Compound & Space group & System & Theory & Remark & Result \\
\hline
monoclinic ZrCu$_7$Al$_5$ & #8 & Cd on the Al site (CdAl) (next to 5 Al, 8 Cu and 1 Zr), substituted fraction x = 1/10 & MACE-MPA-0 (machine-learned potential) & - & substitution energy 0.94 eV \\
BiSb2GaTe6 & Cm & neutral Te vacancy (site 5 of 6), 30-atom cell & HSE & doubtful: the average over energy may be far from the value at the Fermi level itself, and can even change the other way & density of states within about 0.4 eV of the Fermi level 0.141 states/eV per atom \\
trigonal SrAlInGe$_2$O$_8$ & #143 & - & HLE17 & - & mean electron mass 0.54 electron masses \\
rhombohedral Ni$_2$CuAl$_4$ & #160 & neutral Al vacancy defect (VAl) (site 1 of 4), calculated in a cell of 28 atoms & GGA-PBEsol & - & density of states within about 0.4 eV of the Fermi level 0.515 states/eV per atom \\
chalcopyrite Ga$_{0.5}$Al$_{0.5}$As & #122 & neutral Ga-on-Al antisite defect (GaAl), calculated in a cell of 40 atoms & HSE & - & theoretical widest gap near the Fermi level 1.989 eV; theoretical gap between filled and empty levels 1.989 eV \\
trigonal Co$_3$Ni$_5$Cu$_2$ & #156 & - & SevenNet-l3i5 (machine-learned potential) & - & energy of formation 0.00 eV per atom \\
orthorhombic K$_2$PtSb$_2$ & #63 & (100) facet, slab thickness = 13.8 Å & r²SCAN & - & mean distance to the nearest neighbour 2.951 Å; distance between the film's outermost nuclei 13.02 Å; shortest distance between two atoms 2.644 Å \\
monoclinic CaZnAs & #12 & (001) facet, slab thickness = 12.7 Å & r²SCAN & - & mean distance to the nearest neighbour 2.687 Å; distance between the film's outermost nuclei 9.801 Å; shortest distance between two atoms 2.552 Å \\